Computed values

* aqueous conversion of [MoO(H2PO4)(OH)2(H2O)2] (distorted octahedral, doublet, ligand bound by 1 phosphoryl O, protonated at phosphoryl O ×2) to [MoO(H2PO4)(OH)2(H2O)] (square pyramidal, doublet, ligand bound by 1 phosphoryl O, protonated at phosphoryl O ×2), balanced by liquid water; ligand, in any protonation state: phosphate: LC-ωPBE-D3(BJ)/SMD//B3LYP-D4 with no outer waters (remark: not checked against measurements) ΔG° at 25 °C 1.6 kJ mol⁻¹
* aqueous conversion of [Zr(C5H8NO4)(OH)3(H2O)] (distorted octahedral, singlet, ligand bound by 2 carboxyl O, protonated at amine N) to [Zr(C5H7NO4)(OH)2(H2O)] (octahedral, singlet, ligand bound by 1 amine N and 2 carboxyl O), balanced by liquid water; ligand, in any protonation state: L-glutamate: PBE0-D3(BJ)/SMD//B3LYP-D4 with no outer waters (remark: not checked against measurements) ΔG° at 25 °C 0.6 kJ mol⁻¹
* the aqueous conversion of [Ge(C4H4O6)(H2O)] (distorted trigonal pyramidal, singlet, ligand bound by 1 alcohol O and 1 carboxyl O, protonated at alcohol O and carboxyl O) to [Ge(C4H5O6)(OH)(H2O)] (seesaw, singlet, ligand bound by 1 alcohol OH and 1 carboxyl O, protonated at alcohol O, carboxyl O and coordinated alcohol O), balanced by liquid water; ligand, in any protonation state: L-tartrate: ωB97M-V/SMD//B3LYP-D4 with no outer waters (remark: not checked against measurements) ΔG° at 25 °C 26.7 kJ mol⁻¹
* aqueous conversion of [Mn(CH2N5)2(H2O)4] (octahedral, sextet, ligand bound by 2 ring N) to [Mn(CH2N5)2(H2O)3] (trigonal bipyramidal, sextet, ligand bound by 2 ring N), balanced by liquid water; ligand, in any protonation state: 5-aminotetrazolate: ωB97M-V/SMD//B3LYP-D4 with no outer waters (remark: not checked against measurements) ΔG° at 25 °C 18.9 kJ mol⁻¹
* aqueous conversion of [Hf(C5H9NO2)(OH)4(H2O)] (octahedral, singlet, ligand bound by 1 carboxyl O, protonated at amine N) to [Hf(C5H8NO2)(OH)3(H2O)2] (pentagonal bipyramidal, singlet, ligand bound by 1 amine N and 1 carboxyl O), balanced by liquid water; ligand, in any protonation state: L-prolinate: r2SCAN-D4/SMD//B3LYP-D4 with no outer waters (remark: not checked against measurements) ΔG° at 25 °C 21.0 kJ mol⁻¹
* aqueous conversion of [Ge(C6H5O)(OH)3(H2O)] (trigonal bipyramidal, singlet, ligand bound by 1 phenolic O) to [Ge(C6H5O)(OH)3] (tetrahedral, singlet, ligand bound by 1 phenolic O), balanced by liquid water; ligand, in any protonation state: phenolate: ωB97M-V/SMD//B3LYP-D4 with no outer waters (remark: not checked against measurements) ΔG° at 25 °C -17.0 kJ mol⁻¹
* the aqueous conversion of [Ce(C10H12N2O8)(OH)]²⁻ (roughly pentagonal bipyramidal, doublet, ligand bound by 2 amine N and 4 carboxyl O) to [Ce(C10H12N2O8)(OH)(H2O)]²⁻ (dodecahedral, doublet, ligand bound by 2 amine N and 4 carboxyl O), balanced by liquid water; ligand, in any protonation state: ethylenediaminetetraacetate: r2SCAN-D4/SMD//B3LYP-D4 with no outer waters (remark: not checked against measurements; Ce's f orbital was held fixed, which can move it by several kJ/mol) ΔG° at 25 °C 7.1 kJ mol⁻¹
* aqueous conversion of [As(H2SiO4)(OH)2]⁻ (trigonal pyramidal, singlet, ligand bound by 1 O, protonated at O ×2) to [AsO(H3SiO4)(OH)]⁻ (trigonal pyramidal, singlet, ligand bound by 1 O, protonated at O ×3), balanced by liquid water; ligand, in any protonation state: silicate: r2SCAN-D4/SMD//B3LYP-D4 with no outer waters (remark: not checked against measurements) ΔG° at 25 °C -5.5 kJ mol⁻¹
* aqueous conversion of [TiCl2(OH)3(H2O)]²⁻ (octahedral, doublet) to [TiCl2(OH)3]²⁻ (trigonal bipyramidal, doublet), liquid water as the balancing species: ωB97M-V/SMD//B3LYP-D4 with 12 explicit outer waters and a learned potential's vibrations (remark: not checked against measurements; unsure by about 10 kJ/mol) ΔG° at 25 °C 15.0 kJ mol⁻¹
* aqueous conversion of [Sn(CH2N5)(OH)(H2O)2] (distorted seesaw, singlet, ligand bound by 1 ring N) to [Sn(CH3N5)(OH)2] (trigonal pyramidal, singlet, ligand bound by 1 ring N, protonated at ring N), balanced by liquid water; ligand, in any protonation state: 5-aminotetrazolate: PBE0-D3(BJ)/SMD//B3LYP-D4 with no outer waters (remark: not checked against measurements) ΔG° at 25 °C -13.5 kJ mol⁻¹
* aqueous conversion of [Ta(C6H10NO4)(OH)2(H2O)] (distorted pentagonal bipyramidal, singlet, ligand bound by 2 alcohol O, 1 amine N and 1 carboxyl O) to [Ta(C6H10NO4)(OH)2] (octahedral, singlet, ligand bound by 2 alcohol O, 1 amine N and 1 carboxyl O), balanced by liquid water; ligand, in any protonation state: bicinate: r2SCAN-D4/SMD//B3LYP-D4 with no outer waters (remark: not checked against measurements) ΔG° at 25 °C -13.9 kJ mol⁻¹
* aqueous conversion of [Ce(C8H4O4)(H2O)8]⁺ (tricapped trigonal prismatic, doublet, ligand bound by 1 carboxyl O) to [Ce(C8H4O4)(H2O)7]⁺ (square antiprismatic, doublet, ligand bound by 1 carboxyl O), balanced by liquid water; ligand, in any protonation state: phthalate: LC-ωPBE-D3(BJ)/SMD//B3LYP-D4 with no outer waters (remark: not checked against measurements) ΔG° at 25 °C -11.2 kJ mol⁻¹
* aqueous conversion of [TaO(C6H8N3O2)(OH)2] (distorted octahedral, singlet, ligand bound by 1 amine N, 1 carboxyl O and 1 ring N, protonated at ring N) to [TaO(C6H9N3O2)(OH)3] (octahedral, singlet, ligand bound by 1 amine N and 1 carboxyl O, protonated at ring N ×2), balanced by liquid water; ligand, in any protonation state: L-histidinate: LC-ωPBE-D3(BJ)/SMD//B3LYP-D4 with no outer waters (remark: not checked against measurements) ΔG° at 25 °C 28.4 kJ mol⁻¹
* the aqueous conversion of [Ca(C3H3O4)(H2O)6]⁺ (dodecahedral, singlet, ligand bound by 2 carboxyl O, protonated at carboxyl O) to [Ca(C3H3O4)(H2O)7]⁺ (dodecahedral, singlet, ligand bound by 1 carboxyl O, protonated at carboxyl O), balanced by liquid water; ligand, in any protonation state: malonate: r2SCAN-D4/SMD//B3LYP-D4 with no outer waters (remark: not checked against measurements) ΔG° at 25 °C 28.4 kJ mol⁻¹
* aqueous conversion of [Ti(C2H4NO2)(OH)(H2O)3]²⁺ (distorted octahedral, singlet, ligand bound by 1 O on N and 1 carbonyl O, protonated at amide N) to [Ti(C2H4NO2)(OH)(H2O)4]²⁺ (pentagonal bipyramidal, singlet, ligand bound by 1 O on N and 1 carbonyl O, protonated at amide N), balanced by liquid water; ligand, in any protonation state: acetohydroxamate: LC-ωPBE-D3(BJ)/SMD//B3LYP-D4 with no outer waters (remark: not checked against measurements) ΔG° at 25 °C 13.3 kJ mol⁻¹
* aqueous conversion of [Fe(C9H6NO)(H2O)4]²⁺ (octahedral, sextet, ligand bound by 1 phenolic O and 1 ring N) to [Fe(C9H7NO)(OH)(H2O)4]²⁺ (octahedral, sextet, ligand bound by 1 phenolic O, protonated at ring N), balanced by liquid water; ligand, in any protonation state: 8-hydroxyquinolinate: LC-ωPBE-D3(BJ)/SMD//B3LYP-D4 with no outer waters (remark: not checked against measurements; a ligand is largely a radical, so the oxidation state is only formal) ΔG° at 25 °C 24.2 kJ mol⁻¹
* aqueous conversion of [Ti(C4H5O6)(OH)2(H2O)2]⁺ (distorted octahedral, singlet, ligand bound by 1 alcohol O and 1 alcohol OH, protonated at carboxyl O ×2 and coordinated alcohol O) to [Ti(C4H4O6)(OH)(H2O)3]⁺ (octahedral, singlet, ligand bound by 1 alcohol O and 1 carboxyl O, protonated at alcohol O and carboxyl O), balanced by liquid water; ligand, in any protonation state: L-tartrate: LC-ωPBE-D3(BJ)/SMD//B3LYP-D4 with no outer waters (remark: not checked against measurements) ΔG° at 25 °C -3.3 kJ mol⁻¹
* the aqueous conversion of [Mo(C6H4O2)(OH)2(H2O)2] (distorted octahedral, triplet, ligand bound by 2 phenolic O) to [MoO(C6H4O2)(H2O)2] (square pyramidal, singlet, ligand bound by 2 phenolic O), balanced by liquid water; ligand, in any protonation state: catecholate: LC-ωPBE-D3(BJ)/SMD//B3LYP-D4 with no outer waters (remark: not checked against measurements) ΔG° at 25 °C 26.0 kJ mol⁻¹
* aqueous conversion of [Co(C2HO4)(H2O)5]²⁺ (octahedral, singlet, ligand bound by 1 carboxyl O, protonated at carboxyl O) to [Co(C2HO4)(H2O)4]²⁺ (octahedral, quintet, ligand bound by 2 carboxyl O, protonated at carboxyl O), balanced by liquid water; ligand, in any protonation state: oxalate: r2SCAN-D4/SMD//B3LYP-D4 with no outer waters (remark: not checked against measurements) ΔG° at 25 °C 39.7 kJ mol⁻¹
* aqueous conversion of [Ru(C4H3O6)(OH)(H2O)2] (octahedral, triplet, ligand bound by 1 alcohol O and 2 carboxyl O, protonated at alcohol O) to [Ru(C4H4O6)(OH)2(H2O)] (trigonal bipyramidal, singlet, ligand bound by 1 alcohol O and 1 carboxyl O, protonated at alcohol O and carboxyl O), balanced by liquid water; ligand, in any protonation state: L-tartrate: r2SCAN-D4/SMD//B3LYP-D4 with no outer waters (remark: not checked against measurements) ΔG° at 25 °C 29.0 kJ mol⁻¹
* aqueous conversion of [Zn(CH2N5)2(OH)(H2O)]⁻ (distorted tetrahedral, singlet, ligand bound by 2 ring N) to [Zn(CH2N5)2(OH)(H2O)2]⁻ (trigonal bipyramidal, singlet, ligand bound by 2 ring N), balanced by liquid water; ligand, in any protonation state: 5-aminotetrazolate: PBE0-D3(BJ)/SMD//B3LYP-D4 with no outer waters (remark: not checked against measurements) ΔG° at 25 °C 12.0 kJ mol⁻¹
* aqueous conversion of [Ba(HO2)(H2O)8]⁺ (capped square antiprismatic, singlet, ligand bound by 1 OH, protonated at coordinated O) to [Ba(H2O2)(OH)(H2O)7]⁺ (capped square antiprismatic, singlet, ligand bound by 1 OH, protonated at O and coordinated O), balanced by liquid water; ligand, in any protonation state: peroxide: r2SCAN-D4/SMD//B3LYP-D4 with no outer waters (remark: not checked against measurements) ΔG° at 25 °C 1.1 kJ mol⁻¹
* aqueous conversion of [Zn(NO3)3(H2O)3]⁻ (octahedral, singlet, ligand bound by 3 O) to [Zn(NO3)3(H2O)]⁻ (octahedral, singlet, ligand bound by 5 O), balanced by liquid water; ligand, in any protonation state: nitrate: PBE0-D3(BJ)/SMD//B3LYP-D4 with no outer waters (remark: not checked against measurements) ΔG° at 25 °C -6.0 kJ mol⁻¹
* aqueous conversion of [Al(C6H15NO3)(H2O)5]³⁺ (octahedral, singlet, ligand bound by 1 alcohol O, protonated at alcohol O ×2 and amine N) to [Al(C6H16NO3)(OH)(H2O)4]³⁺ (octahedral, singlet, ligand bound by 1 alcohol OH, protonated at alcohol O ×2, amine N and coordinated alcohol O), balanced by liquid water; ligand, in any protonation state: triethanolamine: PBE0-D3(BJ)/SMD//B3LYP-D4 with no outer waters (remark: not checked against measurements) ΔG° at 25 °C 6.6 kJ mol⁻¹